Formula	Space group	System	Theory	Remark	Result
the aqueous cleavage of the In-N bond of In(NH2)2(NH3)-NHIn(NH2)2(NH3) (a cluster model of InN) by HF with H3O⁺	-	3 further explicit waters, etchant at 1 mol/L, its parts already together, a path on which the metal first binds the new group	LC-ωPBE-D3(BJ)/SMD//B3LYP-D4	this method missed its lab check; includes the metal's uptake of water; the metal may hold too few waters; forms with a further bridge, which can be much lower, were left out	Gibbs energy of the reactant complex relative to the separated reactants (25 °C) -419.5 kJ/mol; Gibbs energy of the first transition state relative to the separated reactants (In-F forms, 25 °C) -389.9 kJ/mol; Gibbs energy of the intermediate relative to the separated reactants (with the bond whole and a new group other than water on the metal, 25 °C) -438.2 kJ/mol; Gibbs energy of the second transition state relative to the separated reactants (In-N breaks, 25 °C) -351.6 kJ/mol; Gibbs energy of the product complex relative to the separated reactants (25 °C) -431.1 kJ/mol
rutile titanium dioxide	P4_2/mnm	Al–F complex (AlTi–FO), charge +1, spin 1/2, about C1 symmetry, nucleus: O with 3 Ti at 1.93 to 1.98 Å, 2.74 Å from the atom with the most spin, mean of 2 alike	HSE06	-	principal ¹⁷O hyperfine value (smallest in size) 0.10 MHz; principal ¹⁷O hyperfine value (middle in size) 0.16 MHz; principal ¹⁷O hyperfine value (largest in size) -9.62 MHz; core-polarization part of the isotropic ¹⁷O hyperfine coupling 2.55 MHz
intergranular diffusion of Mg in fcc Rh along the (321)[-111] symmetric tilt CSL boundary (Σ7)	-	-	PBEsol	the same calculation in r2SCAN missed its lab check	segregation energy from its most stable site in bulk Rh (negative if bound) -0.21 eV
amorphous In-Zn mixed oxide with a molar In-to-Zn ratio of 1:3	-	O atom (bonded to 2 In and 2 Zn; 3.28 Å from the defect) at an O vacancy with one H 2.2 Å away (charge -1; as H on metal; the missing O was bonded to 1 In and 3 Zn; the metals nearest to the vacant site are Zn at 1.6 Å, In at 1.9 Å, Zn at 2.1 Å, Zn at 2.2 Å and Zn at 3.2 Å)	HSE06 on r²SCAN geometries	such values missed their lab check; a learned potential made the glass; the structure isn't a minimum in HSE06; it may ionize in a larger cell; metals trap two of the electrons, and in HSE06 such forms are almost never as stable as charge +1	quadrupole coupling C_Q of ¹⁷O 2.51 MHz
amorphous Ga2O3 with an O vacancy	-	Fermi level at the conduction band minimum, against ½O2	HISS	a learned potential made the glass; not checked against measurements	standard deviation over samples of the lowest formation energy plus long-range migration barrier (charge +2) 0.34 eV
the gas-phase dissociative electron attachment e⁻ + Y(iPr)Cl2 → Y(iPr)Cl + Cl⁻	-	-	B2GP-PLYP-D3(BJ)//ωB97X-D3(BJ)	not checked against measurements	thermochemical threshold energy at 0 K 1.87 eV
the reaction Si2Cl6* → 2 SiCl3* on Ni/Si-terminated NiSi(111) precovered with 2.6 PF3 per nm²	-	1.16 nm² cell	r²SCAN+rVV10//rev-vdW-DF2	the same calculation in rev-vdW-DF2 missed its lab check on clean surfaces' barriers; only an estimate, as no saddle converged; the clean surface's value is doubtful; further bonds break past the saddle; it binds differently on the clean surface	energy of the transition state less that on the clean surface, both relative to the gas 0.64 eV
single Cr adatom at an A step (with a square microfacet) of Pd(111)	-	-	transition-state theory on PBEsol	the same calculation in r2SCAN+rVV10 missed its lab check on barriers; the prefactor is assumed, and may be tenfold off	rate per path of descending the step by exchange (25 °C) 5.1e+09 s⁻¹; rate per path of descending the step by exchange (100 °C) 1.7e+10 s⁻¹; rate per path of descending the step by exchange (250 °C) 7e+10 s⁻¹
B-tantala	C2/c	substitutional As impurity at the O site (AsO), on the 8f site with 2 Ta neighbours at a mean 1.92 Å	r2SCAN	-	Bader charge of the As atom (defect charge +7) 2.92 e
a-In–Ga–Zn–O with cation ratio In:Ga:Zn = 1:4:1	-	O atom (bonded to 3 Ga; 3.06 Å from the defect) at an O vacancy (charge 0; the missing O was bonded to 3 In and 1 Ga; nearest metals Ga at 1.6 Å, In at 1.8 Å, In at 2.6 Å, In at 2.7 Å and Ga at 3.2 Å)	r2SCAN	such values missed their lab check; a learned potential made the glass	quadrupole coupling C_Q of ¹⁷O 4.91 MHz; field-gradient asymmetry η 0.60
Ti2AlN	P6_3/mmc	Pt diffusing by the vacancy mechanism, on Al's site, paired with a vacancy of Al	r2SCAN	not checked against measurements; activation energies built on it missed their lab check	migration barrier (within the (001) plane) 0.89 eV; top of the highest hop in which the guest moves (above the lowest guest-vacancy pair) 0.82 eV
rock-salt MgO with 2 Zr for Mg and 2 Mg vacancies in 16 formula units	-	lowest arrangement found, stress-free, space group C2/m	r²SCAN+rVV10	not checked against measurements	share of O in the valence band edge 0.96; share of Zr in the conduction band edge 0.75; share of O in the conduction band edge 0.23
SiHCl3 adsorbed on Si-terminated Mo3Si(110) precovered with 5.9 I per nm²	-	1.35 nm² cell	RPBE//rev-vdW-DF2	the same calculation in rev-vdW-DF2 missed its lab check on clean surfaces	adsorption energy (negative if bound) 0.16 eV
Si–N bond cleavage in Si(CH2SiH3)(OH)2-NHSiH3 (a cluster model of SiCN) by H3PO4 together with H3O⁺ in aqueous solution	-	3 further explicit waters, etchant at 1 mol/L, its parts already together, associative path	PBE0-D3(BJ)/SMD//B3LYP-D4	this method missed its lab check; in ωB97M-V/SMD it lies below a neighboring minimum, so is no barrier from that side	Gibbs energy of the second transition state relative to the separated reactants (Si-N breaks, 25 °C) 8.6 kJ/mol
monoclinic ZrO2(001) hydroxylated to 7.5 bridged OH groups/nm²	-	C atom (in C6H16HfN2; bonded to 3 H and C; C-C 1.53 Å) of the adsorbed product of the step O-H* + O-Hf(NEtMe)3* → (O)2Hf(NEtMe)2* + HNEtMe (earlier: Hf(NEtMe)4 binds at O-H and loses NEtMe as HNEtMe), coverage 0.93 per nm²	PBEsol ΔSCF on r²SCAN+rVV10 geometries	not checked against measurements; the product may have lower forms	core-level C 1s binding-energy shift (relative to C bonded to 3 H and C in gaseous Hf(NEtMe)4) -0.74 eV
the gas-phase dissociative ionization e⁻ + In(OH)(Me-amd)2 → In(OH)(Me-amd) + Me-amd⁺ (rearranged) + 2 e⁻	-	Me-amd: N,N'-dimethylacetamidinato	ωB97M-V//ωB97X-D3(BJ)	not checked against measurements	thermochemical threshold energy at 0 K 11.48 eV
protolytic elimination of HI from SiH2I2 + CH3CH(CH3)OH to form SiH2IOCH(CH3)2 in the gas phase	-	-	transition-state theory with Eckart tunneling on ωB97M-V//ωB97X-D3(BJ)	this method missed its lab check on rates	log10 of the rate constant in cm³ molecule⁻¹ s⁻¹ (100 °C, high-pressure limit) -17.8; log10 of the rate constant in cm³ molecule⁻¹ s⁻¹ (200 °C, high-pressure limit) -17.3; log10 of the rate constant in cm³ molecule⁻¹ s⁻¹ (300 °C, high-pressure limit) -17.0; log10 of the rate constant in cm³ molecule⁻¹ s⁻¹ (400 °C, high-pressure limit) -16.8
monoclinic hafnia	P2_1/c	Ca–W complex (CaHf–WHf), charge -2, spin 1, about C1 symmetry, nucleus: Ca with 7 O at 2.20 to 2.42 Å, part of the defect, 3.29 Å from the atom with the most spin	r²SCAN on HSE06 geometries	the isotropic part lacks core polarization	isotropic ⁴³Ca hyperfine coupling a -0.75 MHz; axial ⁴³Ca hyperfine coupling b (A∥ = a + 2b) -0.15 MHz
ZrB2	P6/mmm	F migration by the interstitial mechanism, in the fastest direction, within the (001) plane, under 1 bar each of HF and H2, as if the solution stayed dilute and no compound formed	r²SCAN + harmonic transition-state theory	not checked against measurements	log10 of the permeability in atoms/(m s) (100 °C) -73.6; log10 of the permeability in atoms/(m s) (400 °C) -33.1; log10 of the permeability in atoms/(m s) (800 °C) -14.2
gas-phase dissociative ionization e⁻ + YCl2(NMe2) → YCl2⁺ + NMe2 + 2 e⁻	-	-	ωB97M-V//ωB97X-D3(BJ)	not checked against measurements	thermochemical threshold energy at 0 K 10.37 eV
OH/NH-terminated β-Si3N4(0001) with 6.0 OH nm⁻² and 6.0 NH nm⁻²	-	surface O atom (bonded to Si, and to Zr of the adsorbate; accepting 2 H bonds from N; 0.2 Å above the adsorbate-free surface's top heavy atom) beside reacted ZrCp(NMe2)3 (turned into C11H24N3Zr (with H from the slab, on O)), coverage 0.67 per nm²	r²SCAN ΔSCF on r²SCAN+rVV10 geometries	its lab check passed, but had no case like this; the surface is metastable, as it has a lower form; other products may be lower	core-level O 1s binding energy (from the vacuum level of the adsorbate-free surface, calibrated to one measured line) 535.69 eV
RuH(PF3)* dissociation into RuH* and PF3* on the Al/Ru-terminated RuAl(110) surface	-	-	optB88-vdW//rev-vdW-DF2	this method puts whole depositions too far uphill; a ligand is bound by another atom than usual	reaction energy (each species adsorbed separately) 0.09 eV
amorphous In-Zn mixed oxide with a molar In-to-Zn ratio of 1:1	-	O atom (bonded to 2 In and 2 Zn; 2.78 Å from the defect) at interstitial H (charge -1; as H on metal; nearest metals Zn at 1.6 Å, In at 1.9 Å, Zn at 2.2 Å, In at 3.2 Å and In at 3.2 Å)	r2SCAN	such values missed their lab check; a learned potential made the glass; usually not the lowest form at this charge; the sign means little, as η is near 1	quadrupole coupling C_Q of ¹⁷O 1.35 MHz; field-gradient asymmetry η 0.95
hexagonal germania	-	Y–H complex (Y_Ge–H_i), charge +1, spin 1/2, about C1 symmetry, nucleus: O with 1 Ge at 1.70 Å and 1 Y at 2.06 Å, 3.0 Å from the atom with the most spin	HSE06	a lower, rearranged state exists	isotropic ¹⁷O hyperfine coupling a -4.78 MHz; axial ¹⁷O hyperfine coupling b (A∥ = a + 2b) -3.24 MHz; quadrupole coupling eQVzz/h of ¹⁷O -5.93 MHz; field-gradient asymmetry η 0.19; net spin on the atom (in its Voronoi cell) 0.017 electrons; net s spin on the atom (in its PAW sphere) 0.001 electrons
reaction Ir(EtCp)(cod)* → Ir(EtCp)* + cod* on Ir(111) precovered with 5.6 NH per nm²	-	1.61 nm² cell, cod: 1,5-cyclooctadiene	rev-vdW-DF2	this method missed its lab check on clean surfaces' barriers; the layer has a lower arrangement that the search missed; the search may have missed a lower arrangement of the layer; the path may rise further; only an estimate, as no saddle converged; DFT didn't follow the whole path	activation barrier from the adsorbed reactant 2.38 eV; energy of the transition state relative to the gas-phase reactant 1.25 eV
Zn-substituted BeO in the zinc blende structure, with a Zn cation site fraction of 33.3%	-	stress-free, one quasi-random Be32Zn16O48 cell	HSE06 on r²SCAN+rVV10 geometries	this method missed its lab check	theoretical band gap (counting any defect levels) 5.24 eV
CH3CH2OH* → CH3CHOH* + H* on Mo(110) precovered with 4.5 N(CH3)2/nm²	-	1.12 nm² cell	harmonic transition-state theory on rev-vdW-DF2	this method missed its lab check on clean surfaces' barriers; the layer rearranges into a higher form than its reference, and a lower one may exist	log10 of the forward rate constant in s⁻¹ (200 °C) 5.1; log10 of the forward rate constant in s⁻¹ (300 °C) 6.2; log10 of the forward rate constant in s⁻¹ (400 °C) 6.9; log10 of the backward rate constant in s⁻¹ (300 °C, per site at unit coverages) 5.4; log10 of the reaction probability per collision from the gas (300 °C, if the layer doesn't block it) -7.1
nickel disilicide (NiSi2)	Fm-3m	nitrogen trapped by the silicon vacancy, N next to 3 Si and 1 Ni	r2SCAN	not checked against measurements	binding energy of interstitial N to the vacancy (positive if they attract, without zero-point energy) 0.21 eV; binding energy of interstitial N to the vacancy (positive if they attract, with zero-point energy) 0.21 eV
w-aluminum nitride	-	Ca–Zn complex (CaAl–ZnAl), charge +1, spin 3/2, about Cs symmetry	DD-PBE0 on HSE06 geometries	a state with opposed spins is lower; the ground state is unsure	net spin on all the Al atoms 0.00 electrons; net spin on all the Ca atoms 0.13 electrons; net spin on all the N atoms 2.84 electrons; net spin on all the Zn atoms 0.04 electrons
gas-phase reaction CrI2 → CrI + I	-	-	a collision-limit estimate on CCSD(T)//PBE0-D3(BJ)	not checked against measurements; the program warned about an electronic state	log10 of an upper bound on the high-pressure rate constant in s⁻¹ (200 °C) -11.5; log10 of an upper bound on the high-pressure rate constant in s⁻¹ (300 °C) -6.8; log10 of an upper bound on the high-pressure rate constant in s⁻¹ (400 °C) -3.5
fluorine substituting for oxygen in amorphous gallium zinc oxide with Ga:Zn = 1:5	-	charge +1, as a fluoride ion, with F bonded to Ga at 1.81 Å, Zn at 2.01 Å	r2SCAN	a learned potential made the glass	highest harmonic wavenumber of the defect's atoms, with the host held 547 cm-1; Bader charge of that F -0.78 e
Si dangling bond (backed by two Si and one O) with added SH near the interface of HfO2/SiO2 on Si(001)	-	0.5 Å into the Si from interface 4, the lower (001) face of Si against SiO2	HSE06	one site in one model; the site was built around H, so may be tight; a lower structure may be missing; its depth differs with its charge; not checked against measurements	binding energy (positive if bound) relative to a free SH radical (charge 0 before and after) 3.43 eV; binding energy (positive if bound) relative to a free SH radical (Fermi level at the VBM of Si) 3.19 eV; binding energy (positive if bound) relative to a free SH radical (Fermi level at mid-gap of Si) 3.43 eV; binding energy (positive if bound) relative to a free SH radical (Fermi level at the CBM of Si) 3.40 eV